Simulation summary

Compound & Space group & System & Functional & Remark & Result \\
\hline
MoP & P$\bar{6}$m2 & Pd diffusion via vacancies, substitutional on the P site, paired with V_P & PBEsol on r2SCAN geometries & not checked against measurements; activation energies built on it missed their lab check & activation energy for migration within the (001) plane 1.71 eV; E$_{m}$ (3D), upper bound 4.09 eV; highest transition-state energy among the impurity hops, referenced to the ground-state impurity–vacancy complex 1.29 eV \\
beta-Ga$_{2}$O$_{3}$ & - & P$_{\mathrm{O}}$ center, on the O site with 4 Ga neighbours at a mean 2.01 Å, and after taking an electron on the O site with 3 Ga neighbours at a mean 1.87 Å, net spin 0 μB at charge +7 and 1 μB at charge +6 & r²SCAN & it has rearranged away from the named sites; the same atoms are lower as another defect; one charge is never the lowest (negative U); an unsure charge correction; one vibration describes it poorly; from an extrapolated curve; such barriers missed their lab check, and real ones can be far lower & classical electron-capture energy barrier from the crossing of the configuration-coordinate curves, initial charge +7 0.01 eV; Marcus-theory energy barrier to electron capture, initial charge +7 0.00 eV \\